Relaxed structures from a DFT study of these cases:
- a (110) superlattice of perovskite BaTiO3 and CaTiO3; 1 and 1 cation planes in turn, stress-free
- perovskite CaTiO3; stress-free

They can include metastable forms, forms that only their symmetry keeps from distorting, and reference structures, such as a clean host or a free molecule. Many lattices were held, and may come from another functional. Learned potentials proposed many of the starting structures, and made any amorphous part.

A crystal, started in the perovskite structure (BaCaTi2O6), relaxed in PBEsol with the lattice free:
{"group": "Amm2", "cell": {"a": 3.829, "b": 7.643, "c": 8.483}, "sites": [["Ba", "2b", 0.5, 0, 0.996], ["Ca", "2b", 0.5, 0, 0.4367], ["O", "2a", 0, 0, 0.2446], ["O", "2a", 0, 0, 0.7873], ["O", "4d", 0, 0.2156, 0.5186], ["O", "4e", 0.5, 0.2437, 0.2664], ["Ti", "4d", 0, 0.24, 0.7281]]}

A crystal, started in the perovskite structure (BaCaTi2O6), relaxed in r2SCAN+rVV10 with the lattice free:
{"group": "Amm2", "cell": {"a": 3.842, "b": 7.665, "c": 8.459}, "sites": [["Ba", "2b", 0.5, 0, 0.997], ["Ca", "2b", 0.5, 0, 0.4407], ["O", "2a", 0, 0, 0.245], ["O", "2a", 0, 0, 0.785], ["O", "4d", 0, 0.216, 0.5179], ["O", "4e", 0.5, 0.2437, 0.2651], ["Ti", "4d", 0, 0.2404, 0.7286]]}

A crystal, started in the perovskite structure (BaCaTi2O6), relaxed in LDA with the lattice free:
{"group": "Amm2", "cell": {"a": 3.822, "b": 7.622, "c": 8.17}, "sites": [["Ba", "2b", 0.5, 0, 0.9972], ["Ca", "2b", 0.5, 0, 0.4445], ["O", "2a", 0, 0, 0.2468], ["O", "2a", 0, 0, 0.7817], ["O", "4d", 0, 0.2203, 0.513], ["O", "4e", 0.5, 0.2424, 0.265], ["Ti", "4d", 0, 0.2423, 0.7323]]}
